DFT results

compound	symmetry	system	method	remark	calculated E_g^dir [eV]
hexagonal SbSeI	P6₃mc	-	GW (G0W0@PBE)	-	1.669
monoclinic Pb₅ZnSe₆	C2/m	under uniaxial strain of +1% in the [001] direction	GW (G0W0@HSE06)	-	1.118
trigonal CdZn₅Se₄Te₂	P31m	at the lattice parameters of MgZn₅Se₄Te₂	HSE06	-	1.928
rhombohedral PtZnPb₂O₆	R3	-	PBEsol	doubtful: the gap is so narrow that the bands may be crossed or inverted	0.630
rhombohedral GaBN₂	R3m	-	HSE06	-	4.385
tetragonal La₂YAlO₆	I4/m	at the lattice parameters of La₂ScAlO₆	PBEsol	-	3.372
orthorhombic BaPbTi₂O₆	Pmm2	at the lattice parameters of BaPbSn₂O₆	HSE06	-	3.269
tetragonal LiAgSO₄	I-4	-	PBEsol+D3(BJ)	-	3.283
Mg2FeH6	Fm-3m	-	r²SCAN	-	2.446
trigonal Pb₅CdSe₃Te₃	P3m1	-	rev-vdW-DF2	-	0.594
tetragonal Cd₂STe	I-42d	-	r²SCAN	-	1.168
triclinic C₂F₆Hg₂O₆S₂	P-1	-	DD-RSH-CAM	-	6.938